Simulation summary

According to HSE06 + spin-orbit coupling, NiAs-type MgTe (P6_3/mmc) has an intrinsic conductivity per unit relaxation time (σ/τ) at T = 600 K of 3.1e-05 ×10¹⁸ per Ω m s and an intrinsic conductivity per unit relaxation time (σ/τ) at T = 900 K of 0.0033 ×10¹⁸ per Ω m s.